Simulation summary

We ran DFT-PBEsol on BaCaNb₂O₆ [#123] (+2.25% uniaxial strain along [100]) and found that its c is 8.007 angstrom, its density is 5.772 g/cm^3, its ⟨dNN⟩ is 2.169 angstrom, its minimum distance from Ca to its nearest neighbors is 2.767 angstrom, its longest Ca bond length in the first coordination shell is 2.873 angstrom and its average strain perpendicular to the loading direction is -0.541 %.

We ran DFT-PBE on InGaPAs [#160] (-1.5% uniaxial strain along [11-20]) and found that its c is 20.33 angstrom, its density is 4.843 g/cm^3, its ⟨dNN⟩ is 2.454 angstrom, its minimum distance from In to its nearest neighbors is 2.545 angstrom, its longest In bond length in the first coordination shell is 2.670 angstrom and its average strain perpendicular to the loading direction is 0.359 %.